{"compound": "Fd3̄m MgAl₂O₄ (100) with a Pm3̄m TmTl (100) overlayer", "method": "r2SCAN+rVV10", "potential step due to the interface dipole [eV]": -0.63}
{"compound": "F4̄3m BP (110) with a Pnma SrSnO₃ (001) overlayer", "method": "r2SCAN+rVV10", "potential step due to the interface dipole [eV]": -1.82}
{"compound": "Pn3̄m SiC₂N₄ (100) with a Fm3̄m YP (100) overlayer", "method": "r2SCAN+rVV10", "potential step due to the interface dipole [eV]": -0.97}
{"compound": "monolayer GaS stacked on monolayer BiBrTe", "method": "r2SCAN+rVV10", "interface dipole barrier [eV]": -0.018}